compound, space group, case, theory, result, measured
cubic BaZrF6, Fm-3m, "-2.25% (110) biaxial strain, out-of-plane dimension fixed", DFT (PBEsol), threshold energy for strong absorption (10 per micrometer) 7.564 eV; optical reflectivity at a wavelength of 589 nm 3.345 %; 589 nm refractive index 1.448; k at 589 nm 0.000; 193 nm refractive index 1.660; k at 193 nm 0.000, -
monoclinic BaZnGeS4, P2_1/m, -, DFT (r2SCAN), threshold energy for strong absorption (10 per micrometer) 3.522 eV; optical reflectivity at a wavelength of 589 nm 17.62 %; 589 nm refractive index 2.447; k at 589 nm 0.000; 193 nm refractive index 2.328; k at 193 nm 1.768, -
Pb3CdSe4, I4/mmm, -, TM, threshold energy for strong absorption (10 per micrometer) 1.598 eV; optical reflectivity at a wavelength of 589 nm 55.05 %; 589 nm refractive index 5.550; 193 nm refractive index 1.297; k at 193 nm 1.672, -
triclinic MgLi2SiS4, P1, -, B3LYP, threshold energy for strong absorption (10 per micrometer) 5.178 eV; optical reflectivity at a wavelength of 589 nm 13.04 %; 589 nm refractive index 2.130; k at 589 nm 0.000; 193 nm refractive index 2.958; k at 193 nm 0.907, -
ilmenite-type ZnGeO3, R-3, -1.5% biaxial strain in the (11-20) plane, DFT (PBEsol), threshold energy for strong absorption (10 per micrometer) 4.135 eV; optical reflectivity at a wavelength of 589 nm 13.69 %; 589 nm refractive index 2.175; k at 589 nm 0.000; 193 nm refractive index 2.301; k at 193 nm 0.712, -
hexagonal MoS2, P-6m2, -, DFT (LDA), threshold energy for strong absorption (10 per micrometer) 1.853 eV; optical reflectivity at a wavelength of 589 nm 39.63 %; 589 nm refractive index 4.332; k at 589 nm 0.519; 193 nm refractive index 1.589; k at 193 nm 2.393, "MoS2 (hexagonal, P63/mmc): refractive index 4.7 (at 589 nm, single value for anisotropic crystal)"
orthorhombic CaCu3InS4, Ama2, -, DFT (r2SCAN), threshold energy for strong absorption (10 per micrometer) 2.181 eV; optical reflectivity at a wavelength of 589 nm 28.42 %; 589 nm refractive index 3.231; k at 589 nm 0.392; 193 nm refractive index 2.200; k at 193 nm 1.547, -
tetragonal NaCuC2, P4/mmm, -, r²SCAN0, threshold energy for strong absorption (10 per micrometer) 3.775 eV; optical reflectivity at a wavelength of 589 nm 11.44 %; 589 nm refractive index 2.022; k at 589 nm 0.000; 193 nm refractive index 1.699; k at 193 nm 0.880, -
PoBiBr, P3m1, -, r²SCAN+D3(BJ), threshold energy for strong absorption (10 per micrometer) 1.891 eV; optical reflectivity at a wavelength of 589 nm 41.88 %; 589 nm refractive index 4.531; k at 589 nm 0.768; 193 nm refractive index 0.669; k at 193 nm 1.268, -
tetragonal La2Ti2O5Se2, I4/mmm, -, hybrid DFT (HSE06), threshold energy for strong absorption (10 per micrometer) 3.106 eV; optical reflectivity at a wavelength of 589 nm 21.60 %; 589 nm refractive index 2.735; k at 589 nm 0.056; 193 nm refractive index 1.851; k at 193 nm 1.375, -
orthorhombic ordered Mg0.4Cd0.4Zn0.2Te, Imm2, -, mBJ, threshold energy for strong absorption (10 per micrometer) 3.184 eV; optical reflectivity at a wavelength of 589 nm 20.43 %; 589 nm refractive index 2.650; k at 589 nm 0.000; 193 nm refractive index 1.959; k at 193 nm 2.214, -
cubic Li3BiO4, I-43m, keeping the Li3NbO4 lattice, GW (G0W0@r²SCAN), threshold energy for strong absorption (10 per micrometer) 4.045 eV; optical reflectivity at a wavelength of 589 nm 10.97 %; 589 nm refractive index 1.990; k at 589 nm 0.000; 193 nm refractive index 1.672; k at 193 nm 0.455, -
orthorhombic CdHg2Zn3Se6, Pmm2, -, DFT (r2SCAN), threshold energy for strong absorption (10 per micrometer) 2.201 eV; optical reflectivity at a wavelength of 589 nm 27.48 %; 589 nm refractive index 3.164; k at 589 nm 0.335; 193 nm refractive index 1.873; k at 193 nm 1.746, -
chalcopyrite AgGaSe2, -, +3.38% shear deformation between [001] and [110], DFT (PBEsol), threshold energy for strong absorption (10 per micrometer) 1.772 eV; optical reflectivity at a wavelength of 589 nm 34.91 %; 589 nm refractive index 3.549; 193 nm refractive index 1.845; k at 193 nm 2.098, "unstrained AgGaSe2 (chalcopyrite, I-42d): refractive index 2.57"
orthorhombic NaAu3ZrSe2S2, Cmm2, -, DFT (r2SCAN), threshold energy for strong absorption (10 per micrometer) 2.112 eV; optical reflectivity at a wavelength of 589 nm 29.23 %; 589 nm refractive index 3.284; k at 589 nm 0.458; 193 nm refractive index 2.062; k at 193 nm 1.099, -
Rb2Ag2ZrSe4, C222, at 1 GPa, TASK, threshold energy for strong absorption (10 per micrometer) 3.443 eV; optical reflectivity at a wavelength of 589 nm 15.21 %; 589 nm refractive index 2.279; k at 589 nm 0.000; 193 nm refractive index 1.862; k at 193 nm 0.730, -
tetragonal Y2VAsO8, I-4, -, TASK, threshold energy for strong absorption (10 per micrometer) 3.884 eV; optical reflectivity at a wavelength of 589 nm 12.05 %; 589 nm refractive index 2.063; k at 589 nm 0.000; 193 nm refractive index 2.082; k at 193 nm 0.484, -
trigonal Sn3HfS3Se5, P3m1, "+2% (0001) biaxial strain, out-of-plane dimension fixed", r²SCANh, threshold energy for strong absorption (10 per micrometer) 2.479 eV; optical reflectivity at a wavelength of 589 nm 28.94 %; 589 nm refractive index 3.328; k at 589 nm 0.052; 193 nm refractive index 2.443; k at 193 nm 2.150, -
trigonal InAl5As4P2, P3m1, -, WC, threshold energy for strong absorption (10 per micrometer) 2.636 eV; optical reflectivity at a wavelength of 589 nm 33.55 %; 589 nm refractive index 3.747; k at 589 nm 0.136; 193 nm refractive index 1.123; k at 193 nm 2.571, -
Cd3ZnSTe3, R3m, -, DFT (r2SCAN), threshold energy for strong absorption (10 per micrometer) 2.600 eV; optical reflectivity at a wavelength of 589 nm 24.79 %; 589 nm refractive index 2.967; k at 589 nm 0.209; 193 nm refractive index 1.864; k at 193 nm 2.069, -
SnGeO3, P-31m, -, r²SCAN+rVV10, threshold energy for strong absorption (10 per micrometer) 2.160 eV; optical reflectivity at a wavelength of 589 nm 23.11 %; 589 nm refractive index 2.797; k at 589 nm 0.365; 193 nm refractive index 1.998; k at 193 nm 0.883, -
tetragonal Sr2OTe, P4/nmm, at 8 GPa, B3LYP, threshold energy for strong absorption (10 per micrometer) 4.279 eV; optical reflectivity at a wavelength of 589 nm 14.69 %; 589 nm refractive index 2.243; k at 589 nm 0.000; 193 nm refractive index 2.487; k at 193 nm 1.266, -
monoclinic LaYbH2O4, Pm, "-2.4% (100) biaxial strain, out-of-plane dimension fixed", RS-DDH, threshold energy for strong absorption (10 per micrometer) 7.195 eV; optical reflectivity at a wavelength of 589 nm 8.632 %; 589 nm refractive index 1.832; k at 589 nm 0.000; 193 nm refractive index 2.126; k at 193 nm 0.004, -
monoclinic InAl4BN6, Cm, -, MN15, threshold energy for strong absorption (10 per micrometer) 6.353 eV; optical reflectivity at a wavelength of 589 nm 11.21 %; 589 nm refractive index 2.007; k at 589 nm 0.000; 193 nm refractive index 2.462; k at 193 nm 0.166, -
cubic perovskite KNbO3, -, -1% axial strain in the [001] direction, DFT (PBEsol), threshold energy for strong absorption (10 per micrometer) 2.417 eV; optical reflectivity at a wavelength of 589 nm 23.89 %; 589 nm refractive index 2.912; k at 589 nm 0.023; 193 nm refractive index 1.781, unstrained KNbO3 (Amm2): refractive index 2.3
monoclinic SnSeO5, C2/c, at 3 GPa, DFT (PBEsol), threshold energy for strong absorption (10 per micrometer) 3.427 eV; optical reflectivity at a wavelength of 589 nm 13.49 %; 589 nm refractive index 2.161; k at 589 nm 0.003; 193 nm refractive index 1.978; k at 193 nm 0.660, -
2H-YCuO2, P63/mmc, -1.5% biaxial strain in the (0001) plane, evGW0@r²SCAN, threshold energy for strong absorption (10 per micrometer) 4.465 eV; optical reflectivity at a wavelength of 589 nm 12.15 %; 589 nm refractive index 2.071; k at 589 nm 0.000; 193 nm refractive index 1.853; k at 193 nm 0.728, -
tetragonal BaBi2PdO5, P4/mbm, -, hybrid DFT (HSE06), threshold energy for strong absorption (10 per micrometer) 3.012 eV; optical reflectivity at a wavelength of 589 nm 20.67 %; 589 nm refractive index 2.668; k at 589 nm 0.000; 193 nm refractive index 2.410; k at 193 nm 1.698, -
monoclinic AuCl3, P2_1/c, +4.5% shear deformation between [001] and [010], M08-HX, threshold energy for strong absorption (10 per micrometer) 5.455 eV; optical reflectivity at a wavelength of 589 nm 10.21 %; 589 nm refractive index 1.939; k at 589 nm 0.000; 193 nm refractive index 1.674; k at 193 nm 0.958, -
beta-HgS, -, +2.4% axial strain in the [110] direction, HLE16, threshold energy for strong absorption (10 per micrometer) 2.024 eV; optical reflectivity at a wavelength of 589 nm 22.86 %; 589 nm refractive index 2.726; k at 589 nm 0.502; 193 nm refractive index 1.527; k at 193 nm 0.041, "unstrained HgS (F-43m): refractive index 3.37 (at 589 nm, cation coordination 4, mean if anisotropic)"
Al3GaO4, C2, +1% biaxial strain in the (001) plane, hybrid DFT (HSE06), threshold energy for strong absorption (10 per micrometer) 3.759 eV; optical reflectivity at a wavelength of 589 nm 11.02 %; 589 nm refractive index 1.994; k at 589 nm 0.000; 193 nm refractive index 1.780; k at 193 nm 0.643, -
monoclinic Ag2HgSiSSe3, Cm, -, DFT (PBEsol), threshold energy for strong absorption (10 per micrometer) 1.588 eV; optical reflectivity at a wavelength of 589 nm 31.29 %; 589 nm refractive index 3.261; k at 589 nm 0.910; 193 nm refractive index 1.914; k at 193 nm 1.781, -